Computed values

fluorite-type PtAl2 by PET-OMAD-S (machine-learned potential) -> isotropic shear modulus μ (Hill approximation) 45.35 GPa, modulus of elasticity (Hill average) 122.2 GPa, elastic constant C11 181.5 GPa, elastic constant C12 108.9 GPa, elastic constant C44 52.63 GPa, maximum zone-centre vibrational frequency of the computational cell 331.4 cm-1
CsRbK2Cd4As4 in C2/m, #12, +1.2% uniaxial strain along [001] by GGA-PBEsol (remark: without LO-TO splitting) -> top zone-centre optical mode 199 cm-1
Cd2OSe in P3m1, #156, at 1 GPa by N12 -> cell volume per atom 22 A^3/atom
Hf2Zr3VN6 in P-62m, #189 by GGA-PBEsol -> min. optical phonon freq. at Γ (imag. as negative) 158.7 cm-1